Calculated properties

Formula	Space group	Case	Method	Atomic volume [A^3/atom]
MgCdHgSe<sub>3</sub>	P3m1	-	DFT (r2SCAN)	28.2
CaMg	Pm-3m	-	DFT (PBEsol)	30.3
ZnSiSb<sub>2</sub>	R3m	-	DFT (PBE)	28.6
monoclinic Cd4SSeTe2	C2/m	-	DFT (LDA)	23.6
Ga2NAs	P3m1	-	optB88-vdW	17.3
In<sub>4</sub>Al<sub>2</sub>N<sub>3</sub>P<sub>3</sub>	Cm	-	PET-OMat-S (machine-learned potential)	18.9
HfMoC	Pnma	-	DFT (PBEsol)	13.9
Ga<sub>2</sub>GeSiO<sub>7</sub>	Cm	-	DFT (PBE)	11.5
HfMoN<sub>2</sub>	P-6m2	at 12 GPa	DFT (PBEsol)	10.3
HfGe<sub>4</sub>SiN<sub>8</sub>	R3m	biaxial ε<sub>∥</sub> = +1.6%, (10-10) plane	DFT (r2SCAN)	10.5
Mn<sub>6</sub>ZnSnC<sub>2</sub>	P4/mmm	-	MACE-MPA-0 (machine-learned potential)	12.0
VTaO<sub>4</sub>	Cmc2<sub>1</sub>	-	DFT (r2SCAN)	11.6